r2SCAN+rVV10 predicts that Si-B-Al-O glass (cation ratio Si:B:Al = 65:27:8) (remark: a learned potential made the glass; the cells have voids) has an ε$_{∞}$ of 2.12 and an ε$_{s}$ of 3.77. r2SCAN+rVV10 gives amorphous Si78B22 oxynitride with 36% N (remark: a learned potential made the glass) an ε$_{∞}$ of 2.75 and an ε$_{s}$ of 5.15. r2SCAN+rVV10 predicts that Hf/Sr-doped Al$_{2}$O$_{3}$ glass (12 cation % Hf and 10 cation % Sr) (remark: a learned potential made the glass) has an ε$_{∞}$ of 2.96 and an ε$_{s}$ of 9.45. r2SCAN+rVV10 predicts that Ta/Al-doped HfO$_{2}$ glass (17 cation % Ta and 6 cation % Al) (remark: a learned potential made the glass) has an ε$_{∞}$ of 4.30 and an ε$_{s}$ of 19.6. r2SCAN+rVV10 predicts that glassy H-C-B-N (27 at.% C, 20 at.% B and 18 at.% N, balance H, 2.820 g/cc) (remark: a learned potential made the glass; the glass is under strong stress) has an ε$_{∞}$ of 5.92 and an ε$_{s}$ of 8.47. r2SCAN+rVV10 predicts that Si/Sn/W-doped In$_{2}$O$_{3}$ glass (13 cation % Si, 6 cation % Sn and 5 cation % W) (remark: a learned potential made the glass) has an ε$_{∞}$ of 4.12 and an ε$_{s}$ of 14.5. r2SCAN+rVV10 gives amorphous Al60Si23Ta17 oxide (remark: a learned potential made the glass) an ε$_{∞}$ of 2.91 and an ε$_{s}$ of 8.38. r2SCAN+rVV10 gives germanium-arsenic-selenium glass (15 at.% Ge, 18 at.% As and 67 at.% Se) (remark: a learned potential made the glass) an ε$_{∞}$ of 6.91 and an ε$_{s}$ of 9.15. r2SCAN+rVV10 predicts that amorphous Ge34As21Se45 (remark: a learned potential made the glass) has an ε$_{∞}$ of 9.26 and an ε$_{s}$ of 14.2. r2SCAN+rVV10 gives Ca-doped SiO$_{2}$ glass (21 cation % Ca) (remark: a learned potential made the glass) an ε$_{∞}$ of 2.34 and an ε$_{s}$ of 5.55. r2SCAN+rVV10 predicts that Si$_{35.3}$Ca$_{5.7}$O$_{24.2}$N$_{34.8}$ glass (remark: a learned potential made the glass) has an ε$_{∞}$ of 3.33 and an ε$_{s}$ of 8.37. r2SCAN+rVV10 predicts that Hf-doped Ga$_{2}$O$_{3}$ glass (6 cation % Hf) (remark: a learned potential made the glass) has an ε$_{∞}$ of 3.67 and an ε$_{s}$ of 12.2. r2SCAN+rVV10 gives amorphous Sb26Ge18Se56 (remark: a learned potential made the glass) an ε$_{∞}$ of 10.1 and an ε$_{s}$ of 21.5. r2SCAN+rVV10 gives Hf-doped Al$_{2}$O$_{3}$ glass (15 cation % Hf) (remark: a learned potential made the glass) an ε$_{∞}$ of 3.11 and an ε$_{s}$ of 10.4. r2SCAN+rVV10 gives Al-Hf-Lu-O glass (cation ratio Al:Hf:Lu = 74:16:10) (remark: a learned potential made the glass) an ε$_{∞}$ of 3.18 and an ε$_{s}$ of 10.9. r2SCAN+rVV10 predicts that amorphous Sn58Ge28In14 oxide (remark: a learned potential made the glass) has an ε$_{∞}$ of 3.98 and an ε$_{s}$ of 14.2. r2SCAN+rVV10 predicts that Sn-Ge-In-O glass (cation ratio Sn:Ge:In = 52:30:18) (remark: a learned potential made the glass) has an ε$_{∞}$ of 4.09 and an ε$_{s}$ of 14.1. r2SCAN+rVV10 predicts that (Sn$_{0.76}$Si$_{0.24}$)O$_{2}$ glass (remark: a learned potential made the glass) has an ε$_{∞}$ of 3.67 and an ε$_{s}$ of 11.8. r2SCAN+rVV10 predicts that (Al$_{0.8}$B$_{0.2}$)$_{2}$O$_{3}$ glass (remark: a learned potential made the glass) has an ε$_{∞}$ of 2.74 and an ε$_{s}$ of 7.57. r2SCAN+rVV10 gives (Si$_{0.89}$Zr$_{0.11}$)O$_{2}$ glass (remark: a learned potential made the glass; the cells have voids) an ε$_{∞}$ of 2.30 and an ε$_{s}$ of 4.58. r2SCAN+rVV10 predicts that Nb-Ti-Pb-O glass (cation ratio Nb:Ti:Pb = 67:20:13) (remark: a learned potential made the glass) has an ε$_{∞}$ of 4.67 and an ε$_{s}$ of 26.2. r2SCAN+rVV10 gives In-Zn-Ge-O glass (cation ratio In:Zn:Ge = 36:36:28) (remark: a learned potential made the glass) an ε$_{∞}$ of 3.93 and an ε$_{s}$ of 13.2. r2SCAN+rVV10 gives amorphous Ta80Y14Zr6 oxide (remark: a learned potential made the glass) an ε$_{∞}$ of 4.12 and an ε$_{s}$ of 18.3. r2SCAN+rVV10 predicts that germanium-selenium-sulfur glass (26 at.% Ge, 57 at.% Se and 17 at.% S) (remark: a learned potential made the glass) has an ε$_{∞}$ of 5.88 and an ε$_{s}$ of 7.73.